Q: What does M11-L give for Ca2AuP (space group Fm-3m)?
A: The hole mass (harmonic mean over directions) is 0.171 m_e.

Task: estimate the r²SCAN result for NaAuF2 (space group P63/mmc).
Answer: hole mass (harmonic mean over directions) 1.478 m_e and median energy of the optical transitions 4.918 eV

Q: What does rSCAN give for rock-salt cesium fluoride (uniaxial strain ∥ [001]: -0.8%) (remark: doubtful)?
A: The hole mass (harmonic mean over directions) is 1.883 m_e.

Task: estimate the r²SCAN result for Th4N4ClF3 (space group Cm).
Answer: hole mass (harmonic mean over directions) 1.101 m_e and highest zone-centre vibration of the computed cell 635.1 cm⁻¹

Q: What does optB86b-vdW+U give for Mg2Ta2O7 (space group C2/m)?
A: The hole mass (harmonic mean over directions) is 1.592 m_e.

Task: estimate the GGA-PBEsol result for Li2Ba2SbBi (space group P-6m2).
Answer: hole mass (harmonic mean over directions) 0.147 m_e, shear modulus (Hill average) 24.12 GPa, Young's modulus (Hill average) 57.67 GPa, elastic constant C11 69.89 GPa and elastic constant C12 13.08 GPa

Q: What does GGA-PBEsol give for Zn2SnSiSbP3 (space group P1)?
A: The hole mass (harmonic mean over directions) is 0.177 m_e, the shear modulus (Hill average) is 39.84 GPa, the Young's modulus (Hill average) is 100.8 GPa, the highest zone-centre vibration of the computed cell is 446.0 cm⁻¹, the energy of mixing from Zn2SnSiP4 and Zn2SnSiSb4 in the I-4 structure is 34.04 meV/atom and the Poisson's ratio (Hill average) is 0.266.

Task: estimate the TASK result for Sr2MgBi2 (space group Cmc21).
Answer: hole mass (harmonic mean over directions) 0.312 m_e

Task: estimate the DFT-LDA result for CsNaH2I4 (space group I422).
Answer: hole mass (harmonic mean over directions) 0.655 m_e

Q: What does optB88-vdW give for Ag3VSe4 (space group P-43m)?
A: The hole mass (harmonic mean over directions) is 0.649 m_e.

Task: estimate the r²SCAN+D3(BJ)-ATM result for SrSnSb2O8 (space group C2/m) (remark: doubtful).
Answer: hole mass (harmonic mean over directions) 2.682 m_e

Q: What does r²SCAN+rVV10 give for Be2Hg2Zn3Te7 (space group R3m)?
A: The hole mass (harmonic mean over directions) is 0.258 m_e.

Task: estimate the r²SCAN+D3(BJ) result for K3Lu3Se4S2 (space group C2/m).
Answer: hole mass (harmonic mean over directions) 0.459 m_e and energy of mixing from KLuSe2 and KLuS2 in the P-3m1 structure 4.325 meV/atom

Task: estimate the r²SCAN+SOC result for Cu4HfTe4 (space group I-42m).
Answer: hole mass (harmonic mean over directions) 0.548 m_e

Task: estimate the r²SCAN result for MgPtO3 (space group R3c).
Answer: hole mass (harmonic mean over directions) 1.707 m_e

Q: What does GGA-PBEsol give for SnHf2SiO8 (space group Immm)?
A: The hole mass (harmonic mean over directions) is 1.579 m_e, the shear modulus (Hill average) is 101.8 GPa, the Young's modulus (Hill average) is 265.3 GPa, the Poisson's ratio (Hill average) is 0.303 and the longitudinal speed of sound in a polycrystal is 6.780 km/s.

Q: What does r²SCAN+SOC give for LaAlTe2 (space group Pm)?
A: The hole mass (harmonic mean over directions) is 0.185 m_e.

Q: What does DFT-LDA give for CaZn3Te4 (space group P-4m2)?
A: The hole mass (harmonic mean over directions) is 0.693 m_e.

Task: estimate the GAM result for Ba2CaSnSe4 (space group P2/m) (remark: doubtful).
Answer: hole mass (harmonic mean over directions) 0.603 m_e

Q: What does r²SCAN+D3(BJ)-ATM give for Ba2AuO2Br (space group R-3m) (remark: doubtful)?
A: The hole mass (harmonic mean over directions) is 4.435 m_e.

Task: estimate the HSEsol result for Pb3WO6 (space group C2/m).
Answer: hole mass (harmonic mean over directions) 0.538 m_e, shear modulus (Hill average) 28.78 GPa, Young's modulus (Hill average) 77.56 GPa, highest zone-centre vibration of the computed cell 817.9 cm⁻¹, Poisson's ratio (Hill average) 0.347 and longitudinal speed of sound in a polycrystal 3.524 km/s

Task: estimate the AM05 result for YGaV2O8 (space group I-4).
Answer: hole mass (harmonic mean over directions) 1.771 m_e

Task: estimate the r²SCAN+rVV10 result for CsAuMnTe2 (space group Cmme) (remark: not the ground state).
Answer: hole mass (harmonic mean over directions) 0.883 m_e and largest spin moment on one atom 4.526 μB

Q: What does GGA-PBEsol give for AlNO4 (space group P21)?
A: The hole mass (harmonic mean over directions) is 3.460 m_e, the shear modulus (Hill average) is 23.64 GPa, the Young's modulus (Hill average) is 61.03 GPa, the Poisson's ratio (Hill average) is 0.291 and the longitudinal speed of sound in a polycrystal is 5.530 km/s.